crystal; space group; method; result
trigonal Lu₉Al₃SO₂; P3̄m1; PBEsol; "electronic density of states near the Fermi level (within about 0.4 eV) 0.622 states/eV per atom; G_Hill 43.97 GPa; E_Hill 113.5 GPa; elastic tensor component C11 146.7 GPa; elastic tensor component C12 58.65 GPa; elastic tensor component C13 66.63 GPa"
tetragonal RuFeCoGa; P4/nmm; v2-sregTM; "electronic density of states near the Fermi level (within about 0.4 eV) 0.557 states/eV per atom; spin polarization near E_F 37.42 %; largest on-site spin moment 2.758 μ_B"
MnSn6; Cmcm; PBEsol; "electronic density of states near the Fermi level (within about 0.4 eV) 0.623 states/eV per atom; spin polarization near E_F -14.84 %; largest on-site spin moment 3.210 μ_B"
rhombohedral Cr₂Ti₃Hf₂N₇; R3m; LDA; "electronic density of states near the Fermi level (within about 0.4 eV) 0.429 states/eV per atom; spin polarization near E_F 3.78 %; largest on-site spin moment 2.213 μ_B"